Simulation summary

We ran HSE06 with spin–orbit coupling on holes in BaSi(AsO4)2 (space group C2/m) and found that its Seebeck coefficient at 300 K (doping 1e+18 per cm³) is 700 μV/K, its Seebeck coefficient at 300 K (doping 1e+19 per cm³) is 502 μV/K, its Seebeck coefficient at 300 K (doping 1e+20 per cm³) is 304 μV/K and its Seebeck coefficient at 300 K (doping 1e+21 per cm³) is 118 μV/K.

When n-type carriers in MgSn(SO4)2 (space group C2/m, No. 12) is calculated with HSE06 with spin–orbit coupling, the Seebeck coefficient at 300 K (doping 1e+18 per cm³) is -618 μV/K, the Seebeck coefficient at 300 K (doping 1e+19 per cm³) is -421 μV/K, the Seebeck coefficient at 300 K (doping 1e+20 per cm³) is -231 μV/K and the Seebeck coefficient at 300 K (doping 1e+21 per cm³) is -84 μV/K.